Sc-substituted Pbca HfO2 (antipolar orthorhombic), Sc/(all cations) = 6.25%, compensating O vacancy site fraction = 1.56%, clamped to the polar phase's (111) plane at +1% biaxial strain, in its own lowest orientation, one quasi-random Hf30Sc2O63 cell by HSE06 on r2SCAN+rVV10 geometries (remark: not checked against measurements) => film energy relative to the polar orthorhombic phase (Pca2_1) film -3.9 meV per formula unit
polar orthorhombic (Pca21) HfO2 with Gd on 6.25% of the cation sites and compensating vacancies on 1.56% of the O sites, clamped to the polar phase's (001) plane at -1% biaxial strain, in its own lowest orientation, one quasi-random Hf30Gd2O63 cell by r2SCAN+rVV10 (remark: not checked against measurements) => film energy relative to the polar orthorhombic phase (Pca2_1) film 0.0 meV per formula unit
lanthanum and tantalum co-doped HfO2, antipolar orthorhombic phase (Pbca), at 6.25% and 6.25% of cation sites, respectively, clamped to the polar phase's (001) plane at +2% biaxial strain, in its own lowest orientation, one quasi-random Hf28La2Ta2O64 cell by r2SCAN+rVV10 (remark: not checked against measurements) => film energy relative to the polar orthorhombic phase (Pca2_1) film -20.8 meV per formula unit
P21/c HfO2 with 6.25% of the cations replaced by Y, charge-balanced by O vacancies at 1.56% site concentration, clamped to the polar phase's (001) plane at 0% biaxial strain, in its own lowest orientation, one quasi-random Hf30Y2O63 cell by HSE06 on r2SCAN+rVV10 geometries (remark: not checked against measurements) => film energy relative to the polar orthorhombic phase (Pca2_1) film -47.0 meV per formula unit